DFT results

When the band of the Si-O stretch of O bonded to Hf and Si (mixed with the Hf-O stretch of O bonded to Hf and Si; one mode per cell) at the reacting site after the step O-HfI3* + H2O → O-HfI2(OH)* + HI (earlier: HfI4 binds at O-H and loses I as HI) on alpha-cristobalite SiO2 (101) surface carrying 4.9 × 10¹⁴ single silanols/cm² (cell area 1.6 nm²) is calculated with r2SCAN+rVV10 (remark: the product may have lower forms), the mean internuclear distance r of the bonds taking part in the stretch is 1.622 Å, the Cartesian spring constant between the bonded atoms along the internuclear axis is 23.4 eV/Å² and the share of the assigned vibration in the band is 54 %.